DFT results

| compound | symmetry | case | theory | ΔE_sub [eV] |
|---|---|---|---|---|
| AlIn4N2Sb3 | Cm | Se incorporated on the Sb sublattice (next to 4 In), 1 of 9 replaced | DFT (PBE) | -1.33 |
| Sn2Ag | Fm-3m | In incorporated on the Sn sublattice, 1 of 16 replaced | DFT (PBEsol) | -0.06 |
| In2AlAsSb2 | P3m1 | Sn substituting for Sb (next to 1 Al and 3 In), 1 in 8 | PET-OMat-S (machine-learned potential) | 0.67 |
| MoTaN2 | P-6m2 | Ti incorporated on the Ta sublattice, 1 of 9 replaced | DFT (PBEsol) | -1.60 |